DFT results

[HSE06 hybrid DFT] 4H-silicon carbide, complex formed by an oxygen substitutional on carbon and a silicon-on-carbon antisite, 4H polytype, charge +1, spin 1/2, on the hexagonal site of C and the quasi-cubic site of C, about Cs symmetry, nucleus: Si with 4 Si at 2.15 to 2.20 Å, part of the defect, 3.12 Å from the atom with the most spin (remark: this charge is never the stable one; the isotropic part lacks core polarization): smallest-magnitude principal value of the ²⁹Si hyperfine tensor = 2.81 MHz, intermediate-magnitude principal value of the ²⁹Si hyperfine tensor = 4.13 MHz, ²⁹Si principal hyperfine coupling constant of largest magnitude = 4.58 MHz